Formula	Case	Method	Remark	Result	measured
amorphous La2Ti2O7 on InGaAs2	-	r²SCAN with hybrid band edges	a learned potential made the glass; this method failed its lab check	conduction band offset (CBO, the insulator relative to the semiconductor) 2.13 eV; valence band offset (VBO, hole barrier) 2.436 eV	-
P63/m Nb3Se4(10-10) on P42/mnm SnO2(110)	-	r²SCAN+rVV10 with HSE06 band edges	this method failed a lab check: a barrier's change between two metals on one substrate	n-type Schottky barrier -0.27 eV; p-type Schottky barrier 3.13 eV	-
dinickel silicide on a silicon (111) substrate	-	r²SCAN with HSE06 band edges	this method failed its lab check	n-type Schottky barrier 0.31 eV; p-type Schottky barrier 0.81 eV	Ni2Si on Si: Schottky barrier for electrons = 0.66 eV (earlier reports, (111) and (100) substrates)
C-type lutetium pyrosilicate (110) contacted by rhombohedral LiPb (10-11)	-	r²SCAN+rVV10 with HSE06 band edges	this method failed a lab check: a barrier's change between two metals on one substrate	n-type Schottky barrier 1.28 eV; p-type Schottky barrier 5.44 eV	-
I4/mcm Mo5Si3(100) on C2/m Sc2Si2O7(010)	-	r²SCAN+rVV10 with HSE06 band edges	this method failed a lab check: a barrier's change between two metals on one substrate	n-type Schottky barrier 1.99 eV; p-type Schottky barrier 4.39 eV	-
Hf₂Pd on a gallium arsenide (001) substrate	-	r²SCAN with HSE06 band edges	this method failed its lab check	n-type Schottky barrier 0.49 eV; p-type Schottky barrier 0.73 eV	-
scandium arsenide on a Ga₂AsP (001) substrate	-	r²SCAN with HSE06 band edges	this method failed a lab check: a barrier's change between two contacts on one III–V crystal; this method failed a lab check: a barrier's change between two nitrides or other such compounds on Si or Ge	n-type Schottky barrier 1.52 eV; p-type Schottky barrier 0.29 eV	-
monoclinic titanium trisulfide (001) contacted by tetragonal SrNb₄O₆ (001)	-	r²SCAN+rVV10 with HSE06 band edges	this method failed a lab check: a barrier's change between two metals on one substrate	n-type Schottky barrier 0.23 eV; p-type Schottky barrier 0.86 eV	-
rhombohedral lanthanum aluminate (11-20) contacted by hexagonal Pt₂B (0001)	-	r²SCAN+rVV10 with HSE06 band edges	this method failed a lab check: a barrier's change between two metals on one substrate	n-type Schottky barrier 1.83 eV; p-type Schottky barrier 3.41 eV	-
CaMg₂ on a zinc oxide (10-10) substrate	-	r²SCAN with HSE06 band edges	this method failed its lab check	n-type Schottky barrier -0.07 eV; p-type Schottky barrier 2.57 eV	-
Ir-for-Ni substitution at the NiSi/Si interface, NiSi(001) ∥ Si(001)	impurity sheet density 1.12×10¹⁴ cm⁻²	HSE	an idealized interface; the same calculation in r2SCAN failed its lab check	barrier height for electrons (Φ_B,n) 0.91 eV; hole Schottky barrier height 0.24 eV	-
erbium on a cadmium telluride (001) substrate	-	r²SCAN with HSE06 band edges	this method failed a lab check: a barrier's change between two contacts on one III–V crystal; this method failed a lab check: a barrier's change between two nitrides or other such compounds on Si or Ge; 4f levels left out	n-type Schottky barrier -0.27 eV; p-type Schottky barrier 1.52 eV	-